Simulation summary

## α-quartz GeO2 [P3121], F on O's site next to Y on Ge's site, charge 0, atom: F with 1 Ge at 1.82 Å and 1 Y at 2.21 Å, part of the defect
r2SCAN ΔSCF results
remark: such values missed their lab check, which had only other elements
core-level F 1s binding-energy shift (relative to F on O's site at charge +1): -1.31 eV
initial-state part of the F 1s shift (relative to F on O's site at charge +1): -1.59 eV
final-state (screening) part of the F 1s shift (relative to F on O's site at charge +1): 0.28 eV

## NNb2 [#162], tin replacing nitrogen, most favorable crystallographically distinct site, rich conditions limited only by the pure elements or spontaneous vacancies, no other intermetallics or compounds included
r²SCAN results
remark: not checked against measurements
solution energy (Nb-rich, Sn from bulk Sn): 5.81 eV
solution energy (N-rich, Sn from bulk Sn): 8.96 eV

## α-cristobalite SiO2 (101) with 4.9 Q3 silanols/nm², after 2.5 HCl/nm² was added, one impact of a neutral 25 eV Ar atom, incident along the normal, on a line that passes 1.64 Å from O 0.3 Å below the top and 1.97 Å from H at the top, slab at 0 K, depths below the host's highest atom, negative above it
r2SCAN molecular dynamics results
remark: the total energy wasn't well conserved; one trajectory, not a mean
kinetic energy of the projectile (at 37 fs): 20.65 eV
kinetic energy of the projectile (at 43.5 fs): 17.99 eV
kinetic energy of the projectile (at 54.8 fs): 3.74 eV
kinetic energy of the projectile (at 90.8 fs): 2.44 eV
kinetic energy of the projectile (at 165.8 fs): 0.59 eV
kinetic energy of the projectile (at 285.8 fs): 0.57 eV

## clean Co(0001) surface, C atom (bonded to H, C and S, and to Co of the surface; one of 2 alike) of intact adsorbed thiophene, coverage = 1.19/nm2
r2SCAN on r2SCAN+rVV10 geometries results
remark: at best metastable, as a reacted form is lower
Bader charge of C (ground state): -0.30 e
Bader charge of C (with the core hole, counting its charge): -1.18 e
adsorbate's gain of Bader electrons with the core hole (which overstates the charge transfer): 0.88